First-principles data

| crystal | symmetry | functional | remark | average volume per atom [A^3/atom] |
|---|---|---|---|---|
| ordered HgS0.5Se0.25Te0.25 | No. 38 | PET-OMat-S (machine-learned potential) | - | 30.3 |
| MgIn2Ru3Co6C3 | No. 12 | GGA-PBEsol | - | 11.6 |
| TaTiMoPt | I4/mmm | EAM (force field) | - | 16.8 |
| Li2YLuPt2Ge2 | No. 115 | HSE | - | 16.8 |
| ordered Ta0.25Nb0.75Au2 | No. 71 | PET-OMat-S (machine-learned potential) | - | 17.5 |
| Sc8ZnCuSe2S4 | No. 12 | MACE-MPA-0 (machine-learned potential) | - | 18.7 |
| TeS | C2 | PET-OMAD-S+D3(BJ) (machine-learned potential) | doubtful: it relaxed to a cell whose proportions differ from the given one's by over 8% | 24.6 |
| ordered Hf0.5Ti0.5Ni | No. 166 | GGA-PBEsol | - | 14.7 |